First-principles data

1. reaction SnClI(g) + e⁻ → SnI(g) + Cl⁻(g): r2SCAN-D4//ωB97X-D3(BJ) (remark: not checked against measurements) 0 K thermochemical threshold energy 0.29 eV
2. gas-phase dissociative ionization e⁻ + 4-NCC6H4NH2 → C7H4N⁺ (SMILES N#Cc1cc[c]cc1) + NH2 + 2 e⁻, parent molecule: 4-aminobenzonitrile: ωB97M-V//ωB97X-D3(BJ) 0 K thermochemical threshold energy 13.31 eV
3. gas-phase dissociative electron attachment e⁻ + ZrCl2(OMe) → ZrCl(OMe)⁻ + Cl: B2GP-PLYP-D3(BJ)//ωB97X-D3(BJ) (remark: not checked against measurements) 0 K thermochemical threshold energy 4.36 eV
4. reaction MoO<sub>2</sub>Br(g) + e⁻ → MoO<sub>2</sub>(g) + Br⁻(g): CCSD(T)//ωB97X-D3(BJ) (remark: not checked against measurements; some of this molecule's thresholds have a large triples correction) 0 K thermochemical threshold energy 0.72 eV
5. gas-phase dissociative electron attachment e⁻ + PMe2(NHMe) → PMe2 + NHMe⁻: CCSD(T)//ωB97X-D3(BJ) (remark: not checked against measurements) 0 K thermochemical threshold energy 2.78 eV
6. the gas-phase dissociative ionization e⁻ + HCHO → CH2⁺ + O + 2 e⁻: ωB97M-V//ωB97X-D3(BJ) (remark: not checked against measurements) 0 K thermochemical threshold energy 17.98 eV
7. gas-phase ion-pair formation e⁻ + MoCl2(OEt) → MoCl(OEt)⁺ + Cl⁻ + e⁻: B2GP-PLYP-D3(BJ)//ωB97X-D3(BJ) (remark: not checked against measurements) 0 K thermochemical threshold energy 7.93 eV
8. the gas-phase dissociative ionization e⁻ + SbHCl → SbH + Cl⁺ + 2 e⁻: ωB97M-V//ωB97X-D3(BJ) (remark: not checked against measurements) 0 K thermochemical threshold energy 16.14 eV